DFT results

vdW-DF2 gives TiBr4 on an initially clean (111) surface of CoSi2, topmost layers Si-Co-Si (adsorbed as the whole molecule, 0.91 per square nanometre) (remark: partly dissociated, with a bond stretched by over 18%; at best metastable, as a reacted form is lower in r2SCAN+rVV10) a shortest adsorbate–surface Ti–Co distance of 2.50 Å.

vdW-DF2 predicts that TiF4 adsorbed on bare Co(0001) (coverage 1.19 per nm², intact) has a shortest adsorbate–surface Ti–Co distance of 2.48 Å.